Calculated properties

Crystal, Space group, Functional, Strongest Raman line [cm-1], Strongest Raman line percent of area, Strongest Raman line efficiency [×10⁻⁹ per cm per sr], Total Raman efficiency [×10⁻⁹ per cm per sr], Mean electronic permittivity
quartz-type BAsO4, P3121, r²SCAN, 1018, 25, 140, 550, 3.07